Simulation summary

InGaZnO<sub>4</sub>, primary O recoil, layered, Ga/Zn-ordered structure, axes b < a < c, bonded to 3 In and 1 Zn, 182-atom cell at 0 K, kicked along [0.54 -0.85 1], 38° from pointing at a bonded neighbour, on a line that passes 0.7 Å from the O atom 4.7 Å ahead / r2SCAN molecular dynamics (remark: this method missed its lab check in oxides; may be off, as a trajectory didn't conserve energy well) / threshold displacement energy (for any lasting damage) 18.0 eV / threshold displacement energy (for a Frenkel pair, not necessarily of the struck atom) 18.0 eV
AlF<sub>3</sub>, primary F recoil, α-AlF3 structure, bonded to 2 Al, 176-atom cell at 0 K, kicked along [-0.81 -0.19 1 0.1], 79° from pointing at a bonded neighbour, on a line that passes 0.8 Å from the F atom 3.3 Å ahead / r2SCAN molecular dynamics (remark: not checked against measurements; may depend on the cell's size, as an interstitial ended nearer an image of its vacancy) / threshold displacement energy (for any lasting damage) 34.2 eV / threshold displacement energy (for a Frenkel pair, not necessarily of the struck atom) 34.2 eV